Calculated properties

| compound | symmetry | system | lab value | functional | result |
|---|---|---|---|---|---|
| TiMo2Ni9 | Fmmm | - | - | PBEsol | lowest zone-center optical phonon frequency (negative if imaginary) 97.80 cm-1 |
| In3Al3As2Sb4 | P3m1 | at the lattice parameters of In3Al3P2Sb4 | - | PET-MAD-S 1.6 (machine-learned potential) | lowest zone-center optical phonon frequency (negative if imaginary) 24.38 cm-1 |
| ZrRuZn2 | P4/mmm | - | - | PBEsol | lowest zone-center optical phonon frequency (negative if imaginary) 103.6 cm-1 |
| NaPt2Se3 | R-3m | - | - | r2SCAN | lowest zone-center optical phonon frequency (negative if imaginary) 61.91 cm-1 |
| ordered Ge0.2Si0.8C | R3m | - | - | PET-OMat-S+D3(BJ) (machine-learned potential) | lowest zone-center optical phonon frequency (negative if imaginary) 130.9 cm-1; average lattice thermal conductivity at 300 K 217.4 W/(m·K); lattice thermal conductivity κ⊥ (normal to c) at 300 K 264.4 W/(m·K); lattice thermal conductivity κL along c at 300 K 123.3 W/(m·K); directionally averaged lattice thermal conductivity at 300 K without isotope scattering 283.1 W/(m·K) |
| KInW2O8 (potassium indium double tungstate) | P-3m1 | - | - | PBEsol | lowest zone-center optical phonon frequency (negative if imaginary) 42.08 cm-1; average electronic part of the relative permittivity 2.962; static refractive index n(0) averaged over directions 1.721; optical birefringence (extraordinary minus ordinary) -0.044 |
| Ra2MgCaSe4 | P2/m | - | - | PBEsol | lowest zone-center optical phonon frequency (negative if imaginary) 41.79 cm-1; average electronic part of the relative permittivity 6.219; static refractive index n(0) averaged over directions 2.494 |
| Ag3Co4Si4 | I-43m | - | - | MACE-MPA-0 (machine-learned potential) | lowest zone-center optical phonon frequency (negative if imaginary) -44.82 cm-1 |
| AlGaSe5 | I-4 | at 2 GPa | - | r2SCAN | lowest zone-center optical phonon frequency (negative if imaginary) 93.96 cm-1; average electronic part of the relative permittivity 9.428; static refractive index n(0) averaged over directions 3.071; optical birefringence (extraordinary minus ordinary) -0.705 |
| RbCu2VS4 | Ama2 | +6.75% shear strain between [100] and [010] | - | PBEsol | lowest zone-center optical phonon frequency (negative if imaginary) 48.54 cm-1 |
| CoAuAgIn2 | P3m1 | - | - | r2SCAN | lowest zone-center optical phonon frequency (negative if imaginary) 21.97 cm-1 |
| ordered Ga0.6Al0.4Sb | I-4m2 | - | - | PBEsol | lowest zone-center optical phonon frequency (negative if imaginary) 43.55 cm-1; lattice thermal conductivity κ⊥ (normal to c) at 300 K 31.37 W/(m·K); directionally averaged lattice thermal conductivity at 300 K without isotope scattering 28.91 W/(m·K) |
| SrCu2O2 | I41/amd | [001] axis strained uniaxially by +1% | - | PBEsol | lowest zone-center optical phonon frequency (negative if imaginary) 51.31 cm-1; average lattice thermal conductivity at 300 K 2.473 W/(m·K); lattice thermal conductivity κ⊥ (normal to c) at 300 K 2.375 W/(m·K); lattice thermal conductivity κL along c at 300 K 2.668 W/(m·K); directionally averaged lattice thermal conductivity at 300 K without isotope scattering 2.481 W/(m·K) |
| MgCdHg4Te6 | P3m1 | (0001) biaxial strain, ε = +0.5% | - | PBEsol | lowest zone-center optical phonon frequency (negative if imaginary) 14.77 cm-1 |
| Pd2Ni4ZnCd5 | I4/mmm | at 6 GPa | - | PBEsol | lowest zone-center optical phonon frequency (negative if imaginary) 83.01 cm-1 |
| Hf3NiN | Cmcm | - | - | PET-OMat-S (machine-learned potential) | lowest zone-center optical phonon frequency (negative if imaginary) 74.42 cm-1 |
| scheelite-type SrMoO4 | I41/a | - | refractive index = 1.91 (at 589 nm) | LDA+U | lowest zone-center optical phonon frequency (negative if imaginary) 86.58 cm-1; average electronic part of the relative permittivity 3.892; static refractive index n(0) averaged over directions 1.973; optical birefringence (extraordinary minus ordinary) 0.013 |
| Mg3Cu2In | P4/mmm | - | - | PET-OMAD-S (machine-learned potential) | lowest zone-center optical phonon frequency (negative if imaginary) 64.35 cm-1 |
| ordered Ga0.5Al0.5O | R-3m | [1-100] axis strained uniaxially by +1.2% | - | PBEsol | lowest zone-center optical phonon frequency (negative if imaginary) 106.0 cm-1 |
| VSi | P213 | - | - | vdW-DF-C09 | lowest zone-center optical phonon frequency (negative if imaginary) 163.2 cm-1 |
| InGa3As2Sb2 | R3m | - | - | PET-OMat-S (machine-learned potential) | lowest zone-center optical phonon frequency (negative if imaginary) 22.55 cm-1 |
| MgPdCuGa | F-43m | - | - | MACE-MPA-0 (machine-learned potential) | lowest zone-center optical phonon frequency (negative if imaginary) 96.30 cm-1 |
| Hf3TiBi2P2 | P3m1 | - | - | r2SCAN | lowest zone-center optical phonon frequency (negative if imaginary) 68.38 cm-1 |
| SrAg5Cd | I-4m2 | - | - | SevenNet-l3i5 (machine-learned potential) | lowest zone-center optical phonon frequency (negative if imaginary) 49.17 cm-1 |